DFT results

We ran PBEsol on HSE06 geometries on In_{Al} in alpha-Al2O3 (charge +1, spin 1/2, about C1 symmetry, nucleus: Al with 6 O at 1.82 to 2.00 Å, 1.86 Å from the atom with the most spin) and found that its ²⁷Al C_Q is -3.20 MHz and its Voronoi spin population of the atom is -0.004 electrons.
We ran r²SCAN on HSE06 geometries on C on N's site next to a vacancy of N in wurtzite AlN [P63mc] (charge -1, spin 1/2, about Cs symmetry, nucleus: Al with 3 N at 1.90 to 1.95 Å, with the most spin, mean of 2 alike) and found that its ²⁷Al C_Q is 5.71 MHz and its Voronoi spin population of the atom is 0.165 electrons.
When the Al_{Si}-As_{Si} associate in alpha-quartz SiO2 (charge +1, spin 1/2, about C1 symmetry, nucleus: Al with 4 O at 1.68 to 1.81 Å, part of the defect, 1.81 Å from the atom with the most spin) is calculated with DD-PBE0 on HSE06 geometries (remark: HSE06, which gave the structure, may spread the hole too far; the sign means little, as η is near 1), the ²⁷Al C_Q is -12.6 MHz.